* WMoS$_{2}$Se$_{2}$ in P3m1, (0001)-plane biaxial strain: -0.75%: PET-MAD-S 1.6+D3(BJ) (machine-learned potential) average volume per atom 19 Å³/atom